{"formula": "β-Si3N4(0001) slab capped with 6.0 OH/nm² and 6.0 NH/nm²", "case": "etch step (*N)2(*NH)Si(OH) + HF(g) + NH3(g) → (*N)2(*NH)SiF + H2O(g) + NH3(g) (HF replacing OH, with NH3 as the proton's relay), simulation box with 1.50 nm² in-plane area", "xc": "transition-state theory on HSE06-D3(BJ)//r2SCAN+rVV10 with a ωB97M-V cluster correction", "remark": "r2SCAN+rVV10 missed its lab check on barriers; a higher saddle may lie on the way; a lower path may exist; a proton is already shared or passed in the adsorbed state; the saddle covers only a later part of the step; the surface is metastable, as it has a lower form", "log10(k/s⁻¹) for barrier crossing from the adsorbed state at 25 °C": -12.0, "log10(k/s⁻¹) for barrier crossing from the adsorbed state at 250 °C": -1.4, "log10(k/s⁻¹) for barrier crossing from the adsorbed state at 600 °C": 4.3}
{"formula": "α-cristobalite SiO2(101) surface with 4.9 OCH3 groups per nm²", "case": "etch step (*O)3Si(OCH3) + HF(g) + H2O(g) → (*O)3SiF + CH3OH(g) + H2O(g) (HF replacing OCH3, with H2O as the proton's relay), simulation box with 1.63 nm² in-plane area", "xc": "transition-state theory on r2SCAN+rVV10", "remark": "this method missed its lab check on barriers; the products lie above the transition state", "log10(k/s⁻¹) for barrier crossing from the adsorbed state at 25 °C": -2.5, "log10(k/s⁻¹) for barrier crossing from the adsorbed state at 250 °C": 3.3, "log10(k/s⁻¹) for barrier crossing from the adsorbed state at 600 °C": 6.3}